| formula | symmetry | method | calculated E_gap [eV] | experiment |
|---|---|---|---|---|
| CsCeZnS3 | Cmcm, #63 | HSE06 hybrid DFT | 3.28 | - |
| CaYGa | P63/mmc, #194 | r2SCAN meta-GGA | 0.00 | - |
| AgBiFe2O6(O2) | P1, #1 | r2SCAN+U | 0.27 | - |
| Bi2Sn3Te2S4 | R-3m | HSE06 hybrid DFT | 0.26 | - |
| Na2UO2Se2 | C2/m, #12 | r2SCAN meta-GGA | 1.12 | - |
| CsRu2O8 | R-3m, #166 | r2SCAN meta-GGA | 0.00 | - |
| Ca3AcTi4O12 | Pm, #6 | HSE06 hybrid DFT | 0.00 | - |
| C13H18BrNO2 | P21, #4 | r2SCAN+rVV10 | 4.40 | - |
| Cs3Ag2HgF9 | P-3m1, #164 | r2SCAN meta-GGA | 0.00 | - |
| K2AcUSe4 | P2/m, #10 | HSE06 hybrid DFT | 1.14 | - |
| Ba4GeP4 | P-43n, #218 | HSE06 hybrid DFT | 1.67 | - |
| CuGeON | Pmc21, #26 | HSE06 hybrid DFT | 2.31 | - |
| SrP3N6H | P21/c, #14 | HSE06 hybrid DFT | 5.86 | - |
| In8SbAs7 | F-43m | HSE06 hybrid DFT | 0.23 | - |
| BaZnH4 | I41/amd, #141 | HSE06 hybrid DFT | 2.94 | - |
| LaPuO5 | C2/c, #15 | HSE06 hybrid DFT | 3.04 | - |
| CBr3F | Pnma, #62 | HSE06 hybrid DFT | 4.64 | - |
| PdGe14Si17 | Pm, #6 | HSE06 hybrid DFT | 0.00 | - |
| Rb2Sn2BiAs | P3m1, #156 | HSE06 hybrid DFT | 0.27 | - |
| hexagonal Rb3Sb | P63/mmc, #194 | HSE06 hybrid DFT | 0.65 | Rb3Sb (β, Fm-3m): band gap = 1.0 eV |
| ScH2Br | R-3m, #166 | HSE06 hybrid DFT | 0.88 | - |
| Tl2MnGeF6 | Fm-3m, #225 | HSE06 hybrid DFT | 3.44 | - |
| NiCr2S4 | Fd-3m, #227 | HSE06 hybrid DFT | 0.62 | - |
| K3TlTh2S6 | C2/m, #12 | HSE06 hybrid DFT | 2.17 | - |
| ZrMoCr4 | F-43m, #216 | r2SCAN meta-GGA | 0.00 | - |
| SrRuSbO6 | P312 | r2SCAN meta-GGA | 1.31 | - |
| Fr2VCl5F | I4mm, #107 | r2SCAN+U+rVV10 | 1.35 | - |
| AmPdH3 | Pm-3m, #221 | HSE06 hybrid DFT | 0.00 | - |
| CaMg3Si4O12 | C2, #5 | HSE06 hybrid DFT | 6.73 | - |
| Li5Ca7Sn11 | Cmcm, #63 | HSE06 hybrid DFT | 0.00 | - |
| Sr3(SeO3)2I2 | C2, #5 | HSE06 hybrid DFT | 5.18 | - |
| Pd3PtAs8 | R-3, #148 | r2SCAN meta-GGA | 0.00 | - |